Simulation summary

gas-phase reaction SbEtCl2 → SbCl2 + Et by a collision-limit estimate on PBE0-D3(BJ) (remark: not checked against measurements) -> log10(k∞,max/s⁻¹) at 200 °C -5.5, log10(k∞,max/s⁻¹) at 300 °C -1.1, log10(k∞,max/s⁻¹) at 400 °C 2.0
gas-phase reaction SiMe2 → SiMe + Me by a collision-limit estimate on ωB97M-V//PBE0-D3(BJ) (remark: not checked against measurements) -> log10(k∞,max/s⁻¹) at 200 °C -17.5, log10(k∞,max/s⁻¹) at 300 °C -11.4, log10(k∞,max/s⁻¹) at 400 °C -7.1
gas-phase reaction SeH(NHtBu) → SeH + NHtBu by a collision-limit estimate on ωB97M-V//PBE0-D3(BJ) (remark: not checked against measurements) -> log10(k∞,max/s⁻¹) at 200 °C -5.9, log10(k∞,max/s⁻¹) at 300 °C -1.7, log10(k∞,max/s⁻¹) at 400 °C 1.2
gas-phase reaction GeH2(NMe3) → GeH2 + NMe3 by a collision-limit estimate on CCSD(T)//PBE0-D3(BJ) (remark: not checked against measurements) -> log10(k∞,max/s⁻¹) at 200 °C 4.3, log10(k∞,max/s⁻¹) at 300 °C 6.6, log10(k∞,max/s⁻¹) at 400 °C 8.1
the gas-phase reaction InF3(thf) → InF3 + THF, thf: tetrahydrofuran by a collision-limit estimate on r²SCAN-D4//PBE0-D3(BJ) (remark: not checked against measurements) -> log10(k∞,max/s⁻¹) at 200 °C 3.8, log10(k∞,max/s⁻¹) at 300 °C 6.2, log10(k∞,max/s⁻¹) at 400 °C 7.9
gas-phase reaction Pt(PF3)4 → Pt(PF3)3 + PF3 by a collision-limit estimate on r²SCAN-D4//PBE0-D3(BJ) (remark: not checked against measurements) -> log10(k∞,max/s⁻¹) at 200 °C 7.0, log10(k∞,max/s⁻¹) at 300 °C 9.5, log10(k∞,max/s⁻¹) at 400 °C 11.2
gas-phase reaction Ta(O)Me3 → Ta(O)Me2 + Me by a collision-limit estimate on PBE0-D3(BJ) (remark: not checked against measurements) -> log10(k∞,max/s⁻¹) at 200 °C -18.4, log10(k∞,max/s⁻¹) at 300 °C -12.0, log10(k∞,max/s⁻¹) at 400 °C -7.5
the gas-phase reaction Pb(NMe2) → Pb + NMe2 by a collision-limit estimate on r²SCAN-D4//PBE0-D3(BJ) (remark: not checked against measurements; spin-orbit coupling is treated only roughly) -> log10(k∞,max/s⁻¹) at 200 °C 1.5, log10(k∞,max/s⁻¹) at 300 °C 3.9, log10(k∞,max/s⁻¹) at 400 °C 5.7
the gas-phase reaction VO(NEt2)3 → VO(NEt2)2 + NEt2 by a collision-limit estimate on ωB97M(2)//PBE0-D3(BJ) (remark: not checked against measurements) -> log10(k∞,max/s⁻¹) at 200 °C -13.7, log10(k∞,max/s⁻¹) at 300 °C -7.6, log10(k∞,max/s⁻¹) at 400 °C -3.3
gas-phase reaction SnMe3(OH) → SnMe2(OH) + Me by a collision-limit estimate on CCSD(T)//PBE0-D3(BJ) (remark: not checked against measurements) -> log10(k∞,max/s⁻¹) at 200 °C -13.7, log10(k∞,max/s⁻¹) at 300 °C -8.1, log10(k∞,max/s⁻¹) at 400 °C -4.2
gas-phase reaction AlF3(NCMe) → AlF3 + MeCN, NCMe: acetonitrile by a collision-limit estimate on r²SCAN-D4//PBE0-D3(BJ) (remark: not checked against measurements) -> log10(k∞,max/s⁻¹) at 200 °C 2.2, log10(k∞,max/s⁻¹) at 300 °C 4.8, log10(k∞,max/s⁻¹) at 400 °C 6.7
gas-phase reaction BCl2(NiPr2) → BCl2 + NiPr2 by a collision-limit estimate on r²SCAN-D4//PBE0-D3(BJ) (remark: not checked against measurements) -> log10(k∞,max/s⁻¹) at 200 °C -30.8, log10(k∞,max/s⁻¹) at 300 °C -21.9, log10(k∞,max/s⁻¹) at 400 °C -15.6